DFT results

BaCu2SnSe4 in Ama2 was studied in r²SCAN+rVV10, where its density equals 5.56 g/cm³, its energy above competing phases equals 4 meV/atom and its cohesive energy equals 3.97 eV/atom. In experiments on BaCu2SnSe4 (Ama2), the density is 5.555 g/cm³ (orthorhombic, calculated from X-ray cell). Within r²SCAN+rVV10, NH4In8(PH4)I10 in Pm is found to have a density of 4.79 g/cm³, an energy above competing phases of 39 meV/atom and a cohesive energy of 2.65 eV/atom. SiPF7 in Pmn21 was studied in r²SCAN+rVV10, where its density equals 2.35 g/cm³, its energy above competing phases equals 21 meV/atom and its cohesive energy equals 4.62 eV/atom. VWSe2S2 in P-6m2 was studied in r²SCAN+rVV10, where its density equals 6.58 g/cm³, its energy above competing phases equals 21 meV/atom and its cohesive energy equals 5.01 eV/atom. Within r2SCAN meta-GGA, the ruthenium boride Ru2B3 in R-3m is found to have a density of 8.31 g/cm³, an energy above competing phases of 86 meV/atom, a cohesive energy of 6.48 eV/atom and a states at Fermi level of 0.25 per eV per atom. Measurements on Ru2B3 (hexagonal, P63/mmc) find a density of 8.32 g/cm³ (theoretical density from lattice). C15 TaV2 was studied in r²SCAN+rVV10, where its density equals 10.58 g/cm³, its energy above competing phases equals 14 meV/atom, its cohesive energy equals 6.19 eV/atom and its states at Fermi level equals 1.70 per eV per atom. the titanium carbide TiC4 in R-3m was studied in r2SCAN meta-GGA, where its density equals 4.43 g/cm³, its energy above competing phases equals 744 meV/atom, its cohesive energy equals 6.68 eV/atom and its states at Fermi level equals 0.17 per eV per atom. TaAs4 in C2/c was studied in r²SCAN+rVV10, where its density equals 7.72 g/cm³, its energy above competing phases equals 200 meV/atom, its cohesive energy equals 4.26 eV/atom and its states at Fermi level equals 0.34 per eV per atom. Within r²SCAN+rVV10, Tl3GeTe3 in R-3 is found to have a density of 7.08 g/cm³ and a cohesive energy of 2.89 eV/atom. Experiment gives Tl3GeTe3 (P-1) a density of 7.61 g/cm³ (experimental density, not X-ray). Within r2SCAN meta-GGA, Al2SiO4F2 in P42/mnm is found to have a density of 3.92 g/cm³, an energy above competing phases of 219 meV/atom and a cohesive energy of 5.98 eV/atom. When Al2SiO4F2 (topaz, Pnma) is measured, the density is 3.57 g/cm³. Within r2SCAN meta-GGA, AuGaSi2Sb4 in I-4 is found to have a density of 5.95 g/cm³, a cohesive energy of 3.19 eV/atom and a states at Fermi level of 0.014 per eV per atom. the lanthanum lutetium titanium oxide LaLu3Ti4O14 in R32 was studied in DFT (PBEsol), where its density equals 6.91 g/cm³ and its energy above competing phases equals 31 meV/atom. Within r2SCAN meta-GGA, Pb in P63/mmc is found to have a density of 11.05 g/cm³, an energy above competing phases of 8 meV/atom, a cohesive energy of 2.81 eV/atom and a states at Fermi level of 0.52 per eV per atom. In experiments on Pb (Fm-3m), the density is 11340 kg/m³ (sheet) and the cohesive energy is 2.03 eV per atom (0 K). the platinum selenide PtSe in P42/mmc was studied in r²SCAN+D4, where its density equals 10.62 g/cm³. Within r2SCAN meta-GGA, Sc4ZrP5 in P63/mmc is found to have a density of 3.78 g/cm³, an energy above competing phases of 38 meV/atom, a cohesive energy of 5.52 eV/atom and a states at Fermi level of 0.28 per eV per atom. the iron telluride Fe3Te in Pmmn was studied in r2SCAN meta-GGA, where its density equals 6.95 g/cm³, its energy above competing phases equals 69 meV/atom, its cohesive energy equals 4.06 eV/atom and its states at Fermi level equals 0.49 per eV per atom.